First-principles data

C15 YFe2 in Fd-3m by DFT (r2SCAN) -> wavelength of the reflectance dip 440 nm, reflectance at the dip 48 %